Simulation summary

amorphous InGaZnO4, O atom (bonded to 1 In, 1 Ga and 1 Zn; 3.29 Å from the defect) at an O vacancy (charge +2; the missing O was bonded to 1 In, 1 Ga and 2 Zn; nearest metals Zn at 1.9 Å, Ga at 2.4 Å, Zn at 2.5 Å, In at 2.6 Å and Ga at 3.4 Å); HSE06 on r2SCAN geometries (remark: such values missed their lab check; a learned potential made the glass; includes a lasting rearrangement of the glass); ¹⁷O NMR quadrupolar coupling parameter C_Q: 4.06 MHz
amorphous In-Ga-Zn oxide (In:Ga:Zn = 1:3:2), O atom (bonded to 2 Ga and 1 Zn at 1.84 to 1.93 Å), defect-free, quenched sample 4; r2SCAN with semicore states (remark: such values missed their lab check; a learned potential made the glass); ¹⁷O NMR quadrupolar coupling parameter C_Q: 4.77 MHz
amorphous In-Ga-Zn oxide (In:Ga:Zn = 1:1:2), O atom (bonded to 1 In, 1 Ga and 2 Zn at 1.84 to 2.19 Å), defect-free, quenched sample 4; r2SCAN with semicore states (remark: such values missed their lab check; a learned potential made the glass; the sign means little, as η is near 1); ¹⁷O NMR quadrupolar coupling parameter C_Q: -4.14 MHz
amorphous oxide with a metal composition of In:Ga:Zn = 4:2:3, O atom (neighbours Zn at 2.02 Å (which has 4 O), Zn at 2.05 Å (4 O), Zn at 2.11 Å (4 O), In at 2.13 Å (5 O); 2.62 Å from the defect) at an O vacancy (charge 0; the missing O was bonded to 2 In, 1 Ga and 1 Zn; nearest metals In at 1.7 Å, Zn at 1.9 Å, In at 2.5 Å, Ga at 2.6 Å and Zn at 3.5 Å); r2SCAN (remark: such values missed their lab check; a learned potential made the glass; it may ionize in a larger cell); ¹⁷O NMR quadrupolar coupling parameter C_Q: 3.32 MHz; asymmetry ηQ of the quadrupole coupling tensor: 0.14